Calculated properties

r2SCANh gives Ti$_{8}$TaSi$_{15}$O$_{47}$N (P1) a computed electronic band gap of 4.19 eV.
r2SCAN, against HSE06's band edges predicts that the Sb$_\text{Te}$ defect in RbTlCuNbOTe$_{3}$ (P2$_{1}$/c) has a donor level below the CBM of 1.31 eV, an acceptor level position above E$_{v}$ of 0.81 eV and a distance of the deepest charge transition level from the closer band edge of 0.81 eV.
r2SCAN predicts that La$_{5}$Pd$_{3}$ (I4/mcm) has a volume of 28.0 Å³ per atom.
r2SCAN gives LaGeAsO$_{6}$ (2$\bar{1}$$\bar{1}$2) (P312) a surface energy per unit area of 1.10 J m-2.
HSE06 predicts that NaTi$_{7}$V$_{7}$O$_{24}$(SO$_{4}$) (P1) has a net magnetization of 0.23 μB/atom.
r2SCAN gives TaNb$_{11}$Si$_{11}$B (Amm2) a net magnetization of 0.00 μB/atom.
r2SCAN gives Mg$_{6}$V$_{11}$TcO$_{36}$ (20$\bar{1}$) (Cm) (remark: may be polar) a surface energy per unit area of 0.68 J m-2.
r2SCAN+rVV10 gives AgAl$_{3}$ (P6$_{3}$/mmc) a D$_{calc}$ of 4.75 g cm⁻³, a formation energy with respect to competing phases of 162 meV atom⁻¹, an energy of cohesion of 3.46 eV atom⁻¹ and a DOS at E$_{F}$ of 0.39 per eV per atom.
r2SCAN predicts that Cu$_{3}$SbTe$_{4}$ (I$\bar{4}$2m) has a volume of 27.9 Å³ per atom.
r2SCAN+U gives Sr$_{3}$Fe$_{2}$O$_{7}$ (I4/mmm) an E$_{form}$ of -2.40 eV atom⁻¹.
GW (G0W0 from r2SCAN) gives In$_{16}$GeTe$_{7}$S$_{16}$ (Cmm2) (start: r²SCAN) a computed electronic band gap of 1.97 eV.
r2SCAN gives KPt4 (R-3m) a D$_{calc}$ of 14.49 g cm⁻³, an energy of cohesion of 4.86 eV atom⁻¹ and a DOS at E$_{F}$ of 0.65 per eV per atom.
r2SCAN gives Y$_{2}$Ir$_{7}$ (P6$_{3}$/mmc) a computed electronic band gap of 0.00 eV.
HSE06 predicts that CoTi3V4S14 (P3) has a computed direct band gap of 0.76 eV.
r2SCAN gives KCuCO3 (Ibca) (remark: no self-trapped carrier was found) a self-trapping energy for holes of 0.00 eV.
r2SCAN gives Sr$_{2}$Cu$_{2}$CdTiS$_{6}$ (P2$_{1}$/c) a net magnetization of 0.00 μB/atom.